Simulation summary

compound; space group; theory; d(log moment)/d(log volume); inverse volume compressibility [GPa]
MnAu2Zn3; Cmmm; DFT-r2SCAN; 0.44; 120
FeTi3V2(PO4)6; R3; r²SCAN+U; 0.06; 132
Nb3Fe8Zn; R3m; DFT-r2SCAN; 1.41; 158
Ta8Fe; I4/mmm; DFT-r2SCAN; 3.80; 191
YCoZn11; C2/m; DFT-r2SCAN; 1.81; 97.2
Ti3Nb3Si2; R32; DFT-r2SCAN; 1.85; 160
HfZrRuIr; F-43m; DFT-r2SCAN; 4.00; 199
La5Zn4Sn; P4/mmm; DFT-r2SCAN; 4.32; 49.7